formula  system  method  remark  s contribution to the local spin moment in the PAW sphere [electrons]  p-orbital spin population in the atom's PAW sphere [electrons]  atomic d spin population ρ_d within the PAW radius [electrons]
amorphous Ga-Zn oxide (Ga:Zn = 2:1)  Ga atom (neighbours O at 1.80, 1.82, 1.88 and 2.00 Å; nearest metal Ga at 2.68 Å; 2.4 Å from the defect) at an O vacancy (charge +1; the missing O was bonded to 3 Ga; nearest metals Ga at 1.7 Å, Ga at 2.4 Å, Zn at 3.3 Å, Zn at 3.4 Å and Ga at 3.5 Å)  HSE06 on r2SCAN geometries  a learned potential made the glass; this form is never the stable one in HSE06  0.003  0.011  0.009